gas-phase dissociative ionization e⁻ + SnH2(OMe2) → SnH2 + Me2O⁺ + 2 e⁻; CCSD(T)//ωB97X-D3(BJ) (remark: not checked against measurements); thermodynamic threshold energy at 0 K 10.58 eV
gas-phase ion-pair formation e⁻ + BMe2(OMe) → BMe2⁺ + OCH3⁻ + e⁻; r²SCAN-D4//ωB97X-D3(BJ) (remark: not checked against measurements); thermodynamic threshold energy at 0 K 10.20 eV
dissociative attachment process e + MoOI₂ → O + MoI₂⁻ in the gas phase; PBE0-D3(BJ)//ωB97X-D3(BJ) (remark: not checked against measurements); thermodynamic threshold energy at 0 K 3.51 eV
non-resonant production of the Pt⁺/F⁻ ion pair by electron impact on gaseous PtF; ωB97M-V//ωB97X-D3(BJ) (remark: not checked against measurements; includes a large, rough spin-orbit shift); thermodynamic threshold energy at 0 K 8.94 eV
the gas-phase ion-pair formation e⁻ + CrO2F → CrOF⁺ + O⁻ + e⁻; B2GP-PLYP-D3(BJ)//ωB97X-D3(BJ) (remark: not checked against measurements; spin-contaminated); thermodynamic threshold energy at 0 K 11.80 eV
the gas-phase dissociative ionization e⁻ + TiO(OH) → TiO⁺ + OH + 2 e⁻; B2GP-PLYP-D3(BJ)//ωB97X-D3(BJ) (remark: not checked against measurements); thermodynamic threshold energy at 0 K 11.37 eV
the gas-phase dissociative ionization e⁻ + MoO2Cl2 → MoOCl2⁺ + O + 2 e⁻; PBE0-D3(BJ)//ωB97X-D3(BJ) (remark: not checked against measurements); thermodynamic threshold energy at 0 K 15.06 eV
gas-phase dissociative electron attachment e⁻ + GeCl3(NHtBu) → GeCl2(NHtBu)⁻ + Cl; PBE0-D3(BJ)//ωB97X-D3(BJ) (remark: not checked against measurements); thermodynamic threshold energy at 0 K 0.82 eV
the gas-phase dissociative electron attachment e⁻ + SeHPh → SeH⁻ + Ph; r²SCAN-D4//ωB97X-D3(BJ) (remark: not checked against measurements); thermodynamic threshold energy at 0 K 0.90 eV
gas-phase dissociative ionization e⁻ + Fe(C2Me2)(CO)3 → Fe(C2Me2)(CO)2 + CO⁺ + 2 e⁻, C2Me2: 2-butyne; ωB97M-V//ωB97X-D3(BJ) (remark: not checked against measurements; the double hybrid and the other functionals disagree); thermodynamic threshold energy at 0 K 15.28 eV
dissociative attachment process e + SiF₂ClBr → Cl + SiF₂Br⁻ in the gas phase; CCSD(T)//ωB97X-D3(BJ) (remark: not checked against measurements); thermodynamic threshold energy at 0 K 2.12 eV
gas-phase dissociative electron attachment e⁻ + WCp(NO) → W(NO) + Cp⁻; B2GP-PLYP-D3(BJ)//ωB97X-D3(BJ) (remark: not checked against measurements; a ground state's spin is unsure); thermodynamic threshold energy at 0 K 2.73 eV
the gas-phase ion-pair formation e⁻ + POF2 → POF⁺ + F⁻ + e⁻; CCSD(T)//ωB97X-D3(BJ) (remark: not checked against measurements); thermodynamic threshold energy at 0 K 11.76 eV
dissociative attachment process e + SiCl₃ → Cl + SiCl₂⁻ in the gas phase; r²SCAN-D4//ωB97X-D3(BJ) (remark: not checked against measurements); thermodynamic threshold energy at 0 K 1.79 eV
electron-impact ion-pair formation from gas-phase AlH₂(SH) yielding AlH₂⁺ and SH⁻; PBE0-D3(BJ)//ωB97X-D3(BJ) (remark: not checked against measurements); thermodynamic threshold energy at 0 K 9.03 eV
the gas-phase dissociative ionization e⁻ + SiH(NSi2H6) → SiH + NSi2H6⁺ (rearranged) + 2 e⁻; r²SCAN-D4//ωB97X-D3(BJ) (remark: not checked against measurements); thermodynamic threshold energy at 0 K 10.40 eV
gas-phase dissociative electron attachment e⁻ + Ti(OMe)2 → Ti(OMe)⁻ + OCH3; CCSD(T)//ωB97X-D3(BJ) (remark: not checked against measurements); thermodynamic threshold energy at 0 K 4.39 eV
gas-phase dissociative electron attachment e⁻ + Ni(EtCp)(OH) → Ni(EtCp) + OH⁻; PBE0-D3(BJ)//ωB97X-D3(BJ) (remark: not checked against measurements); thermodynamic threshold energy at 0 K 2.53 eV
gas-phase dissociative electron attachment e⁻ + SnCl2(NEt2) → SnCl(NEt2) + Cl⁻; B2GP-PLYP-D3(BJ)//ωB97X-D3(BJ) (remark: not checked against measurements); thermodynamic threshold energy at 0 K -1.38 eV
fragmentation of an isolated Si(SiH₃)₃ molecule into Si(SiH₃)₂⁻ and SiH₃ upon electron attachment; r²SCAN-D4//ωB97X-D3(BJ) (remark: not checked against measurements); thermodynamic threshold energy at 0 K 0.52 eV
gas-phase dissociative ionization e⁻ + SnH2(OMe)2 → SnH2(OMe) + OCH3⁺ (rearranged) + 2 e⁻; PBE0-D3(BJ)//ωB97X-D3(BJ) (remark: not checked against measurements); thermodynamic threshold energy at 0 K 10.49 eV
the gas-phase dissociative electron attachment e⁻ + 4-CF3C6H4NH2 → C7H6F2N (SMILES Nc1ccc([C](F)F)cc1) + F⁻, parent molecule: 4-(trifluoromethyl)aniline; ωB97M-V//ωB97X-D3(BJ) (remark: not checked against measurements); thermodynamic threshold energy at 0 K 1.82 eV
gas-phase ion-pair formation e⁻ + ZnCl2(SMe2) → ZnCl(SMe2)⁺ + Cl⁻ + e⁻; B2GP-PLYP-D3(BJ)//ωB97X-D3(BJ) (remark: not checked against measurements); thermodynamic threshold energy at 0 K 6.97 eV
dissociative ionization of gaseous SnCl₂(NH₂) to SnCl₂⁺ + NH₂ + 2e⁻ by electron impact; PBE0-D3(BJ)//ωB97X-D3(BJ) (remark: not checked against measurements); thermodynamic threshold energy at 0 K 11.12 eV
gas-phase dissociative electron attachment e⁻ + Rh(Me-amd)(CO) → Rh(CO)⁻ + Me-amd, Me-amd: N,N'-dimethylacetamidinato; PBE0-D3(BJ)//ωB97X-D3(BJ) (remark: not checked against measurements); thermodynamic threshold energy at 0 K 1.93 eV
the gas-phase ion-pair formation e⁻ + ZrCl2(OMe)2 → ZrCl2(OMe)⁺ + OCH3⁻ + e⁻; r²SCAN-D4//ωB97X-D3(BJ) (remark: not checked against measurements); thermodynamic threshold energy at 0 K 10.43 eV
gas-phase dissociative ionization e⁻ + SiMe3(StBu) → SiMe2(StBu) + CH3⁺ + 2 e⁻; B2GP-PLYP-D3(BJ)//ωB97X-D3(BJ) (remark: not checked against measurements); thermodynamic threshold energy at 0 K 13.49 eV
gas-phase dissociative electron attachment e⁻ + i-Si4H10 → Si(SiH3)3 + H⁻; CCSD(T)//ωB97X-D3(BJ) (remark: not checked against measurements); thermodynamic threshold energy at 0 K 2.85 eV
gas-phase dissociative electron attachment e⁻ + WO2(OMe)2 → WO(OMe)2⁻ + O; r²SCAN-D4//ωB97X-D3(BJ) (remark: not checked against measurements); thermodynamic threshold energy at 0 K 6.81 eV
gas-phase dissociative ionization e⁻ + BH(OiPr) → BH⁺ + OiPr + 2 e⁻; r²SCAN-D4//ωB97X-D3(BJ) (remark: not checked against measurements); thermodynamic threshold energy at 0 K 14.84 eV
gas-phase dissociative electron attachment e⁻ + InMeF(dmp) → InMe(dmp) + F⁻, dmp: 3-dimethylaminopropyl; ωB97M-V//ωB97X-D3(BJ) (remark: not checked against measurements); thermodynamic threshold energy at 0 K 2.14 eV
the gas-phase dissociative electron attachment e⁻ + TaCl4(SMe) → TaCl4 + SMe⁻; B2GP-PLYP-D3(BJ)//ωB97X-D3(BJ) (remark: not checked against measurements); thermodynamic threshold energy at 0 K 1.21 eV